Calculated properties

crystal  symmetry  system  method  result
GeC  R3m  -  PET-OMAD-S (machine-learned potential)  volume 11.9 Å³/atom
Ru$_{3}$Ni$_{2}$Cu  P4mm  biaxial ε$_{∥}$ = -2.25%, (001) plane  DFT-PBEsol  density of states N(E) averaged over approximately E$_{F}$ ± 0.2 eV 1.193 states/eV per atom; ΔE vs. the undeformed cell 12.18 meV per atom; ⟨σ$_{∥}$⟩ (tension positive) -7.696 GPa